Simulation summary

α-cristobalite SiO2(101) with 4.9 OCH3 per nm², etch step (*O)3Si(OCH3) + HCl(g) → (*O)2SiCl(OCH3) + *OH (HCl breaking the Si-O back bond), 1.63 nm² supercell | r²SCAN+rVV10 | length of the new silicon–chlorine bond in the reaction product: 2.09 Å | length of the new oxygen–hydrogen bond in the reaction product: 0.96 Å